compound  symmetry  case  theory  remark  γ_surf [J/m²]
RhIrB2  P-6m2  (10-11) surface, another cut  GGA-PBE  -  2.0
WFeP (tungsten iron phosphide)  Pnma  (210) surface plane  r²SCAN  -  2.0
CsCl-type AuCd (211)  -  -  r²SCAN  perhaps lowered by a distortion  0.8
Al3 B1 N3 P1 (11-20)  P3m1  -  r²SCAN  -  2.0
BaAgSb (barium silver antimonide)  P4/nmm  (001) surface plane  r2SCAN+rVV10  -  0.4
ditungsten boride (101)  I4/mcm  -  GGA-PBE  -  3.3
SrLa3AlTe3  Pm-3m  (310) surface  r2SCAN+rVV10  -  0.8
Ba2Ca2Al3Si3  Amm2  (001) surface  GGA-PBE  -  0.2
half-Heusler MgNiSb (111)  -  no spin  r²SCAN  -  1.1
B1 Sc3 Te1 (110)  Pm-3m  -  r2SCAN+rVV10  -  1.4
Pd3PaSe4 (palladium protactinium selenide)  P42/mmc  (110) surface plane  r2SCAN+rVV10  -  0.7
Pt6Sn2P (platinum tin phosphide)  P-62m  (21-31) surface plane  r²SCAN  -  0.8
thallium monosulfide (331)  Fm-3m  -  GGA-PBE  -  0.1
SrLaGa  Cmcm  (010) surface  GGA-PBE  -  0.3
Mo3S6I2  P-62m  (0001) surface, another cut  r2SCAN+D4  -  0.5
Ge1 Sb1 Zr1 (001)  P4/nmm  -  GGA-PBE  -  0.8
Sc  Fm-3m  (111) surface  GGA-PBE  -  1.2
Zr2ReTc  Fm-3m  (311) surface, another cut  r2SCAN+rVV10  -  2.7
Ba3 O1 Si1 (120)  Pnma  -  r2SCAN+rVV10  perhaps lowered by a distortion  0.7
CsIr2P2 (cesium iridium phosphide)  I4/mmm  (001) surface plane, another cut  r²SCAN  -  0.6
intermetallic LiPdIn2 (311)  Fm-3m  -  r2SCAN+rVV10  -  1.1
CaCu5-type LaCu5 (10-10)  P6/mmm  -  r²SCAN  -  1.2
KInCl2 (potassium indium chloride)  Cmcm  (010) surface plane  r2SCAN+rVV10  -  0.2
LaNiSi (lanthanum nickel silicide)  P4/nmm  (001) surface plane, no spin  r2SCAN+rVV10  -  0.6